DFT results

[r²SCAN] Si, Sn_Si-Cᵢ, charge -1, Cs symmetry, local vibrational mode: the 2nd highest of 4 found about its light atoms (remark: the defect has a further local mode, which wasn't calculated): mode kinetic energy fraction on the defect C = 0.74, kinetic energy fraction of the mode localized on a Si neighbor at 1.76 Å from the defect C = 0.18, kinetic energy fraction of the mode localized on a Si neighbor at 1.79 Å from the defect C = 0.07, angular deviation from ⟨100⟩ of the motion of the carbon atom in the defect = 20 °
[r²SCAN] HfO2 (space group Pca21), C on O's site next to Si on Hf's site, charge +1, at a 4-fold site of O, C1 symmetry, local vibrational mode: the 3rd highest of 4: mode kinetic energy fraction on O at 1.66 Å from the defect Si atom (higher value of 2 such neighbors) = 0.28, mode kinetic energy fraction on the defect Si = 0.18, fraction of the mode's kinetic energy on an O atom 1.66 Å from the defect's Si (smaller fraction of 2 such atoms) = 0.13, fraction of the mode's kinetic energy on one O atom 1.68 Å from the defect Si atom = 0.11, mode kinetic energy fraction on the defect C = 0.10, fraction of the mode's kinetic energy on one O atom 1.44 Å from the defect C atom = 0.09
[r²SCAN] rhombohedral LaAlO3 (space group R-3c), Si on Al's site next to a vacancy of Al, charge -2, C1 symmetry, local vibrational mode: the only one (remark: may lie within the host's longitudinal optical band): fraction of the mode's kinetic energy on a nearby O atom (5th largest contribution among 5 such atoms) = 0.08, fraction of the mode's kinetic energy on one O atom 1.78 Å from the defect Si atom = 0.06
[r²SCAN] ZnO, In_Zn-N_O, charge 0, C3v symmetry, local vibrational mode: the 2nd highest of 2, 2-fold degenerate: mode kinetic energy fraction on the defect N = 0.82, largest single-atom fractional contribution to the mode kinetic energy among the 3 Zn neighbors 1.93 Å away from the N of the defect = 0.02, fraction of the mode's kinetic energy on a Zn atom 1.93 Å from the defect's N atom (2nd largest fraction among 3 such atoms) = 0.02, mode KE fraction on one Zn at 1.93 Å from defect N (3rd highest of 3 values) = 0.02
[r²SCAN] zinc-blende SiC, Al_Si-C_Si, 3C polytype, charge -1, Cs symmetry, local vibrational mode: the 4th highest of 4, mostly of atoms other than the defect's C, in a phonon gap: fractional contribution to the mode's kinetic energy from one C neighbor 1.70 Å from the defect C (top contributor of 2 such neighbors) = 0.34, E_kin(atom)/E_kin(mode) for C at 1.70 Å from the defect C (smaller ratio of 2 such atoms) = 0.31, mode kinetic energy fraction on the defect C = 0.10
[r²SCAN] alpha-quartz GeO₂ (space group P3₁21), F_O-Hᵢ, charge 0, C1 symmetry, local vibrational mode: the highest of 3, mainly a stretch of Ge-H: mode kinetic energy fraction on the defect H = 0.99, inclination to the c axis of the motion of the hydrogen atom in the defect = 86 °
[r²SCAN] zinc-blende AlAs (space group F-43m), O on As's site next to a vacancy of Al, charge -2, C3v symmetry, local vibrational mode: the 4th highest of 4, 2-fold degenerate, in a phonon gap: squared amplitude of the normalized mass-weighted eigenvector on a nearby As atom (3rd largest value among 5 such atoms) = 0.04, fraction of the mode's kinetic energy on a nearby As atom (4th largest contribution among 5 such atoms) = 0.02, fraction of the mode's kinetic energy on a nearby As atom (5th largest contribution among 5 such atoms) = 0.02
[r²SCAN] cubic Y2O3 (space group Ia-3), Ca on Y's site next to interstitial H, charge 0, C1 symmetry, local vibrational mode: the 2nd highest of 3, a bend or wag of H across its bond to O: mode kinetic energy fraction on the defect H = 0.95, fraction of the mode's kinetic energy on one O atom 0.98 Å from the defect H atom = 0.02, angular deviation from ⟨110⟩ of the motion of the hydrogen atom in the defect = 18 °
[r²SCAN] GaN, Sc_Ga-Beᵢ, charge +2, Cs symmetry, local vibrational mode: the 4th highest of 7, mostly of atoms other than the defect's Be, in a phonon gap: fraction of the mode's kinetic energy on one N atom 1.68 Å from the defect Be atom = 0.35, fraction of the mode's kinetic energy on one N atom 1.67 Å from the defect Be atom = 0.35, fraction of the mode's kinetic energy on one N atom 1.63 Å from the defect Be atom = 0.17
[r²SCAN] alpha-SnO (space group P4/nmm), interstitial H next to interstitial H, charge 0, C4v symmetry, local vibrational mode: the 3rd highest of 3, mainly a rattling of the whole H2 molecule, 2-fold degenerate: proportion of the vibrational mode's kinetic energy carried by one atom of the defect's hydrogen pair = 0.60, modal KE fraction on the other defect H = 0.17, fraction of the mode's kinetic energy on a nearby O atom (largest contribution among 4 such atoms) = 0.05, normalized kinetic energy distribution (KED) weight of the O atom contributing 2nd most to the mode out of 4 nearby = 0.05, squared amplitude of the normalized mass-weighted eigenvector on a nearby O atom (3rd largest value among 4 such atoms) = 0.05, fraction of the mode's kinetic energy on a nearby O atom (4th largest contribution among 4 such atoms) = 0.05
[r²SCAN] HfZrO4 (space group Pc), W on Hf's site next to interstitial H, polar orthorhombic phase, Hf and Zr in alternate (001) planes, charge 0, C1 symmetry, local vibrational mode: the 3rd highest of 3: mode kinetic energy fraction on the defect H = 0.95
[r²SCAN] zinc-blende SiGe, Sb_Si-Oᵢ, an ordered alloy, charge -1, Cs symmetry, local vibrational mode: the 6th highest of 8, mostly of atoms other than the defect's O: kinetic energy fraction of the mode localized on the larger contributor of the 2 Si neighbors at 1.75 Å from the defect O = 0.26, mode KE fraction on one Si at 1.75 Å from defect O (lower of 2 values) = 0.26, mode KE fraction on one nearby Ge = 0.05
[r²SCAN] zinc-blende BAs, C_As-C_As, charge 0, Cs symmetry, local vibrational mode: the 11th highest of 12 found about its light atoms, in a phonon gap (remark: the structure may be metastable in r2SCAN; further local modes may be missing): fraction of the mode's kinetic energy on the defect C atom that is farther from its nearest B = 0.32, kinetic energy fraction of the mode localized on the larger contributor of the 2 B neighbors at 1.62 Å from the defect C = 0.23, mode KE fraction on one B at 1.62 Å from defect C (lower of 2 values) = 0.19, kinetic energy fraction of the mode localized on a B neighbor at 1.63 Å from the defect C = 0.09, angle between the displacement and a ⟨110⟩ direction for the defect C farther from its nearest B = 12 °
[r²SCAN] CdTe, Cl_Te-In_Cd, charge 0, C3v symmetry, local vibrational mode: the only one, 2-fold degenerate (remark: may lie within the host's longitudinal optical band): mode KE fraction on one Cd at 2.75 Å from defect Cl (3rd highest of 3 values) = 0.10
[r²SCAN] monoclinic ZrO2 (space group P21/c), N on O's site next to Sr on Zr's site, charge +3, at a 3-fold site of O, C1 symmetry, local vibrational mode: the 2nd highest of 2, an asymmetric O-N-O stretch: mode kinetic energy fraction on the defect N = 0.60, mode kinetic energy fraction on O at 1.27 Å from the defect N atom (higher value of 2 such neighbors) = 0.29, fraction of the mode's kinetic energy on an O atom 1.27 Å from the defect's N (smaller fraction of 2 such atoms) = 0.10
[r²SCAN] Ge, S_Ge-Hᵢ, at the measured lattice, charge +1, C3v symmetry, local vibrational mode: the highest of 3, mainly a stretch of Ge-H (remark: the cell may be too small): mode kinetic energy fraction on the defect H = 0.99, angular deviation from ⟨111⟩ of the motion of the hydrogen atom in the defect = 0 °